At the r²SCAN level, an O atom (bonded to 3 In and 1 Ga; 2.79 Å from the defect) at an O vacancy holding one H (charge -1; as H on metal; the missing O was bonded to 2 In, 1 Ga and 1 Zn; nearest metals In at 1.5 Å, In at 1.8 Å, In at 2.6 Å, In at 2.8 Å and Ga at 3.4 Å) in amorphous multicomponent oxide with In, Ga and Zn cations in a mole ratio of 2:3:1 (remark: such values missed their lab check; a learned potential made the glass; metals trap two of the electrons, and in HSE06 such forms are almost never as stable as charge +1) shows a ¹⁷O NMR quadrupolar coupling parameter C_Q of -3.52 MHz and an EFG tensor asymmetry of 0.70. According to r²SCAN, an O atom (bonded to 1 In and 2 Ga at 1.83 to 2.17 Å) in InGaZnO4 (amorphous, low density, 5.24 g/cm³) (defect-free, melt-quenched sample 3) (remark: such values missed their lab check; a learned potential made the glass; the sign means little, as η is near 1) has a ¹⁷O NMR quadrupolar coupling parameter C_Q of 4.98 MHz and an EFG tensor asymmetry of 0.90. At the transition-state theory on rev-vdW-DF2//r²SCAN+rVV10 level, the reaction Hf(MeCp)2Me(OMe) → Hf(MeCp)2(OMe)* + Me* (Hf(MeCp)2Me(OMe) = methoxo(methyl)bis(methylcyclopentadienyl)hafnium) at a full inhibitor layer of 3-hexyne (bound by hexyne → C6H9* + ½ H2; 2.7 per nm²) on pristine Cu(111) (1.48 nm² periodic slab, gas held at 10 Pa) (remark: not checked against measurements; an unconfirmed saddle; the inhibitors move aside, over an unknown barrier; with estimated vibrations) shows an Arrhenius activation energy at 250 °C, relative to the adsorbed state of 2.67 eV, a decadic logarithm of the rate coefficient in s⁻¹ for reaction out of the adsorbed state at 250 °C of -14.2 and a log10 γ (γ = reaction probability per collision) at 250 °C of -28.6. According to PBEsol on r²SCAN+rVV10 geometries, the 8-formula-unit CaTiO3 perovskite supercell with 1 Si substituted for Ti (space group P-1, zero stress, pseudocubic axes with a ≤ b ≤ c) (remark: this method missed its lab check) has a high-frequency dielectric constant along a of 6.01, a high-frequency dielectric constant along b of 6.00 and an ε∞ along c of 6.00.